Computed values

crystal & symmetry & functional & effective mass of electrons [m₀] \\
\hline
CoSCl & C2/m & HSE & 0.75 \\